orthorhombic PtSi (Pnma), neutral Si interstitial, 32-atom cell, Pt-rich / DFT-LDA (remark: doubtful: it includes the strain energy of another functional's geometry) / E_f: 5.31 eV